Calculations on the 119Sn Mössbauer spectrum of Ta3V4Sn [P4/mmm] with r²SCAN yield an isomer shift against CaSnO3 or SnO2 (Sn) of 1.32 mm/s, a quadrupole splitting (Sn) of -0.16 mm/s, a field gradient Vzz (Sn) of 1.98 ×10²¹ V/m² and a field gradient's asymmetry (Sn) of 0.00.

With r²SCAN, we obtain for the 119Sn Mössbauer spectrum of TaNbSn [I4mm] an isomer shift against CaSnO3 or SnO2 (Sn) of 1.52 mm/s, a quadrupole splitting (Sn) of 0.51 mm/s, a field gradient Vzz (Sn) of -6.15 ×10²¹ V/m² and a field gradient's asymmetry (Sn) of 0.00.

With r²SCAN, we obtain for the 119Sn Mössbauer spectrum of MoZnSn4 [I4/mcm] an isomer shift against CaSnO3 or SnO2 (Sn) of 2.13 mm/s, a quadrupole splitting (Sn) of 1.65 mm/s, a field gradient Vzz (Sn) of -18.1 ×10²¹ V/m² and a field gradient's asymmetry (Sn) of 0.80.

With r²SCAN, we obtain for the 119Sn Mössbauer spectrum of Ga3 Ir1 Sc3 Sn2 [P-62m] an isomer shift against CaSnO3 or SnO2 (Sn) of 1.74 mm/s, a quadrupole splitting (Sn) of 1.09 mm/s, a field gradient Vzz (Sn) of -13.1 ×10²¹ V/m² and a field gradient's asymmetry (Sn) of 0.00.

Calculations on the 119Sn Mössbauer spectrum of Mg1 O8 S2 Sn1 [C2/m] with r²SCAN yield an isomer shift against CaSnO3 or SnO2 (Sn) of 4.68 mm/s, a quadrupole splitting (Sn) of 0.56 mm/s, a field gradient Vzz (Sn) of -6.72 ×10²¹ V/m² and a field gradient's asymmetry (Sn) of 0.12.

Calculations on the 119Sn Mössbauer spectrum of Ba1 Mg5 Sn2 [Immm] with r²SCAN yield an isomer shift against CaSnO3 or SnO2 (Sn) of 1.88 mm/s, a quadrupole splitting (Sn) of 0.24 mm/s, a field gradient Vzz (Sn) of -2.86 ×10²¹ V/m² and a field gradient's asymmetry (Sn) of 0.09.

Calculations on the 119Sn Mössbauer spectrum of Ga2SnBi2 [I4/mmm] with r2SCAN+rVV10 yield an isomer shift against CaSnO3 or SnO2 (Sn) of 2.85 mm/s, a quadrupole splitting (Sn) of -0.09 mm/s, a field gradient Vzz (Sn) of 1.03 ×10²¹ V/m² and a field gradient's asymmetry (Sn) of 0.00.

Calculations on the 119Sn Mössbauer spectrum of Mg1 Sn1 Th1 [I4/mmm] with r²SCAN yield an isomer shift against CaSnO3 or SnO2 (Sn) of 1.82 mm/s, a quadrupole splitting (Sn) of -0.45 mm/s, a field gradient Vzz (Sn) of 5.40 ×10²¹ V/m² and a field gradient's asymmetry (Sn) of 0.00.

With r2SCAN+rVV10, we obtain for the 119Sn Mössbauer spectrum of Ca2CdSnBr8 [P2/m] an isomer shift against CaSnO3 or SnO2 (Sn) of 4.27 mm/s, a quadrupole splitting (Sn) of 0.19 mm/s, a field gradient Vzz (Sn) of -2.20 ×10²¹ V/m² and a field gradient's asymmetry (Sn) of 0.47.

With r²SCAN, we obtain for the 119Sn Mössbauer spectrum of Mg30 O32 Sn1 V1 [P4/mmm] an isomer shift against CaSnO3 or SnO2 (Sn) of 4.26 mm/s, a quadrupole splitting (Sn) of -0.02 mm/s, a field gradient Vzz (Sn) of 0.21 ×10²¹ V/m² and a field gradient's asymmetry (Sn) of 0.00.

With r²SCAN, we obtain for the 119Sn Mössbauer spectrum of F6 Sn1 Zn1 [R-3] an isomer shift against CaSnO3 or SnO2 (Sn) of -0.33 mm/s, a quadrupole splitting (Sn) of 0.07 mm/s, a field gradient Vzz (Sn) of -0.89 ×10²¹ V/m² and a field gradient's asymmetry (Sn) of 0.00.

Calculations on the 119Sn Mössbauer spectrum of Li2NiSn3O8 [R-3m] with r²SCAN yield an isomer shift against CaSnO3 or SnO2 (Sn) of 0.30 mm/s, a quadrupole splitting (Sn) of -0.92 mm/s, a field gradient Vzz (Sn) of 10.8 ×10²¹ V/m² and a field gradient's asymmetry (Sn) of 0.45.

Calculations on the 119Sn Mössbauer spectrum of Cr1 Se3 Sn1 [P2_1/m] with r2SCAN+rVV10 yield an isomer shift against CaSnO3 or SnO2 (Sn) of 2.53 mm/s, a quadrupole splitting (Sn) of 0.39 mm/s, a field gradient Vzz (Sn) of -4.48 ×10²¹ V/m² and a field gradient's asymmetry (Sn) of 0.57.

With r2SCAN+rVV10, we obtain for the 119Sn Mössbauer spectrum of Li1 N1 Sn1 [C2/m] an isomer shift against CaSnO3 or SnO2 (Sn) of 2.06 mm/s, a quadrupole splitting (Sn) of 1.99 mm/s, a field gradient Vzz (Sn) of -23.4 ×10²¹ V/m² and a field gradient's asymmetry (Sn) of 0.38.

Calculations on the 119Sn Mössbauer spectrum of O8 S2 Sn1 Sr1 [P-3] with r²SCAN yield an isomer shift against CaSnO3 or SnO2 (Sn) of 4.64 mm/s, a quadrupole splitting (Sn) of 0.32 mm/s, a field gradient Vzz (Sn) of -3.89 ×10²¹ V/m² and a field gradient's asymmetry (Sn) of 0.00.

With r2SCAN+rVV10, we obtain for the 119Sn Mössbauer spectrum of Ag3 Se8 Sn1 Y3 [R-3m] an isomer shift against CaSnO3 or SnO2 (Sn) of 1.45 mm/s, a quadrupole splitting (Sn) of 0.22 mm/s, a field gradient Vzz (Sn) of -2.67 ×10²¹ V/m² and a field gradient's asymmetry (Sn) of 0.00.

With r2SCAN+rVV10, we obtain for the 119Sn Mössbauer spectrum of SnBi3Sb4 [Amm2] an isomer shift against CaSnO3 or SnO2 (Sn) of 2.53 mm/s, a quadrupole splitting (Sn) of -0.36 mm/s, a field gradient Vzz (Sn) of 4.33 ×10²¹ V/m² and a field gradient's asymmetry (Sn) of 0.26.

With r²SCAN, we obtain for the 119Sn Mössbauer spectrum of Au6 Ba2 Sn1 Zn1 [C2/m] an isomer shift against CaSnO3 or SnO2 (Sn) of 1.71 mm/s, a quadrupole splitting (Sn) of 0.61 mm/s, a field gradient Vzz (Sn) of -6.68 ×10²¹ V/m² and a field gradient's asymmetry (Sn) of 0.78.

Calculations on the 119Sn Mössbauer spectrum of Ir1 Pd1 Sc1 Sn1 [F-43m] with r²SCAN yield an isomer shift against CaSnO3 or SnO2 (Sn) of 1.30 mm/s and a quadrupole splitting (Sn) of 0.00 mm/s.

Calculations on the 119Sn Mössbauer spectrum of In2 S5 Sn2 [C2/m] with r2SCAN+rVV10 yield an isomer shift against CaSnO3 or SnO2 (Sn) of 3.31 mm/s, a quadrupole splitting (Sn) of 0.66 mm/s, a field gradient Vzz (Sn) of -7.95 ×10²¹ V/m² and a field gradient's asymmetry (Sn) of 0.09.

Calculations on the 119Sn Mössbauer spectrum of Ga1 Mg1 Sn1 [P-1] with r²SCAN yield an isomer shift against CaSnO3 or SnO2 (Sn) of 2.35 mm/s, a quadrupole splitting (Sn) of -0.68 mm/s, a field gradient Vzz (Sn) of 7.49 ×10²¹ V/m² and a field gradient's asymmetry (Sn) of 0.78.

With r²SCAN, we obtain for the 119Sn Mössbauer spectrum of La2Ga2Sn [P4/mbm] an isomer shift against CaSnO3 or SnO2 (Sn) of 1.91 mm/s, a quadrupole splitting (Sn) of 1.27 mm/s, a field gradient Vzz (Sn) of -15.3 ×10²¹ V/m² and a field gradient's asymmetry (Sn) of 0.00.

Calculations on the 119Sn Mössbauer spectrum of (NH4)2SnP4O13 [P-1] with r2SCAN+rVV10 yield an isomer shift against CaSnO3 or SnO2 (Sn) of -0.18 mm/s, a quadrupole splitting (Sn) of -0.40 mm/s, a field gradient Vzz (Sn) of 4.84 ×10²¹ V/m² and a field gradient's asymmetry (Sn) of 0.21.

Calculations on the 119Sn Mössbauer spectrum of Ag6 Sn1 Zn1 [P-1] with r²SCAN yield an isomer shift against CaSnO3 or SnO2 (Sn) of 2.12 mm/s, a quadrupole splitting (Sn) of -0.79 mm/s, a field gradient Vzz (Sn) of 9.54 ×10²¹ V/m² and a field gradient's asymmetry (Sn) of 0.04.

Calculations on the 119Sn Mössbauer spectrum of C14H10O4Sn [P-1] with r2SCAN+rVV10 yield an isomer shift against CaSnO3 or SnO2 (Sn) of 2.98 mm/s, a quadrupole splitting (Sn) of 2.37 mm/s, a field gradient Vzz (Sn) of -27.3 ×10²¹ V/m² and a field gradient's asymmetry (Sn) of 0.55.

Calculations on the 119Sn Mössbauer spectrum of Li2 Mn1 O8 Sn3 [R-3m] with r²SCAN yield an isomer shift against CaSnO3 or SnO2 (Sn) of 0.28 mm/s, a quadrupole splitting (Sn) of -0.89 mm/s, a field gradient Vzz (Sn) of 10.5 ×10²¹ V/m² and a field gradient's asymmetry (Sn) of 0.34.

Calculations on the 119Sn Mössbauer spectrum of K2 Sn1 Te4 Zr1 [P2/m] with r2SCAN+rVV10 yield an isomer shift against CaSnO3 or SnO2 (Sn) of 3.48 mm/s, a quadrupole splitting (Sn) of -0.16 mm/s, a field gradient Vzz (Sn) of 1.94 ×10²¹ V/m² and a field gradient's asymmetry (Sn) of 0.19.

With r²SCAN, we obtain for the 119Sn Mössbauer spectrum of Co2 Sn1 V1 [Fm-3m] an isomer shift against CaSnO3 or SnO2 (Sn) of 1.12 mm/s and a quadrupole splitting (Sn) of 0.00 mm/s.

With r2SCAN+rVV10, we obtain for the 119Sn Mössbauer spectrum of As1 Se3 Sn1 Tl1 [P2_1/m] an isomer shift against CaSnO3 or SnO2 (Sn) of 3.35 mm/s, a quadrupole splitting (Sn) of 0.78 mm/s, a field gradient Vzz (Sn) of -8.92 ×10²¹ V/m² and a field gradient's asymmetry (Sn) of 0.57.

With r2SCAN+rVV10, we obtain for the 119Sn Mössbauer spectrum of C10H10Fe2O6Se2Sn [P-1] an isomer shift against CaSnO3 or SnO2 (Sn) of 1.25 mm/s, a quadrupole splitting (Sn) of 0.83 mm/s, a field gradient Vzz (Sn) of -9.48 ×10²¹ V/m² and a field gradient's asymmetry (Sn) of 0.61.

With r2SCAN+rVV10, we obtain for the 119Sn Mössbauer spectrum of Bi2 Ca2 Sn1 [P6_3/mmc] an isomer shift against CaSnO3 or SnO2 (Sn) of 2.65 mm/s, a quadrupole splitting (Sn) of -0.33 mm/s, a field gradient Vzz (Sn) of 4.04 ×10²¹ V/m² and a field gradient's asymmetry (Sn) of 0.00.

Calculations on the 119Sn Mössbauer spectrum of Ag1 Mg14 Sn1 [P4/mmm] with r²SCAN yield an isomer shift against CaSnO3 or SnO2 (Sn) of 2.16 mm/s.